DFT results

| Compound | System | Theory | Remark | Result |
|---|---|---|---|---|
| interstitial oxygen near the interface between amorphous Al<sub>2</sub>O<sub>3</sub> and the underlying amorphous InGa<sub>3</sub>Zn<sub>2</sub>O<sub>8</sub> | amorphous InGa<sub>3</sub>Zn<sub>2</sub>O<sub>8</sub> layer, 0.2 Å away from interface 1, bonded to 1 oxygen when the charge is +2, and to 2 gallium and 2 zinc when it is -2 | r2SCAN meta-GGA | one site in one model; a metastable level in HSE06; the glass itself may hold the carrier; the defect moves or rebonds away from this site; its depth differs with its charge; the same calculation in HSE06 missed its lab check | Fermi level above the amorphous InGa<sub>3</sub>Zn<sub>2</sub>O<sub>8</sub> VBM at which charge states 0 and -1 have equal formation energy 0.77 eV |
| Zn_Hf defect near the interface between amorphous HfO<sub>2</sub> and the amorphous InGa<sub>3</sub>Zn<sub>2</sub>O<sub>8</sub> beneath it | z = 5.6 Å into a-HfO<sub>2</sub> (z = 0 at interface 2), bonding neighbors: 7 O | HSE06 hybrid DFT | one site in one model; a metastable level; includes a wider rearrangement of the stack; not converged with the cell's size; this method missed its lab check | Fermi level above the amorphous InGa<sub>3</sub>Zn<sub>2</sub>O<sub>8</sub> VBM at which charge states -1 and -2 have equal formation energy 1.14 eV; thermodynamic transition level (-1/-2), energy below the conduction band minimum of amorphous InGa<sub>3</sub>Zn<sub>2</sub>O<sub>8</sub> 1.72 eV; Fermi level above the amorphous HfO<sub>2</sub> VBM at which charge states -1 and -2 have equal formation energy 1.03 eV; thermodynamic transition level (-1/-2), energy below the conduction band minimum of amorphous HfO<sub>2</sub> 4.52 eV |